Computed values

Task: estimate the DFT (r2SCAN) result for MgRh2Zn3 in No. 11.
Answer: energy above the convex hull 23 meV/atom

Q: What does DFT (r2SCAN) give for TlMnPaO6 in No. 149?
A: The energy above the convex hull is 116 meV/atom.